{"compound": "decomposition of adsorbed CH3NCH2 to adsorbed CH3NCH and adsorbed H on silicon-terminated TiSi(210) (indexed with b < c < a)", "method": "rev-vdW-DF2", "TS C···H distance (bond cleavage) [Å]": 1.62, "imaginary frequency of the transition state (magnitude, rigid slab) [cm^-1]": 1049, "q_ads(TS), net Bader charge [e]": -1.37, "E_ZPE(TS) − E_ZPE(IS) [eV]": -0.14}
{"compound": "gas-phase dissociative electron attachment e⁻ + W(CO)(NH3) → W(NH3)⁻ (as loosely held pieces) + CO", "method": "PBE0-D3(BJ)//ωB97X-D3(BJ)", "remark": "not checked against measurements", "thermochemical threshold at 0 K [eV]": 1.54}